First-principles data

According to HSE06, CsKBiAs (space group P2₁2₁2₁) has a calculated direct gap Eg^dir of 0.78 eV.

At the r2SCAN level, CsGeSi₄B (space group Ama2) shows a net spin moment of 0.0 μB per atom.

At the r2SCAN level, UCrC₂ (space group Pnma) (remark: the crystal is unstable) shows an energy liberated by reaction with solid H2O of 3.06 eV per molecule.

At the r2SCAN+rVV10 level, K₄Ra₂PbAs₄ (space group P6₃cm) (remark: the crystal is unstable) shows an energy released on O₂ uptake of 7.75 eV per molecule.